Calculated properties

compound; space group; system; theory; r2SCAN-based isotropic Migdal–Eliashberg critical temperature corrected for spin-orbit interaction where applicable [K]
ZrRhSi; Pnma; spin-orbit: if heavy; isotropic Eliashberg theory in r2SCAN; 2.7
cubic NbC; -; -; isotropic Eliashberg theory in r2SCAN; 16.3
Sc4GaS2; Cmcm; -; isotropic Eliashberg theory in r2SCAN; 0.6
CaPdIn; Pnma; -; isotropic Eliashberg theory in r2SCAN; 0.0